First-principles data

Calculations on the (100) surface of MnAuZn2 (I-4m2) (4.0 Å film) with r²SCAN yield a magnetization M of 1.12 μB/atom.
Calculations on the LaVOSe2 (010) surface (C2/m, No. 12) (3.9 Å thick film) with HSE06 yield a magnetization M of 0.40 μB/atom.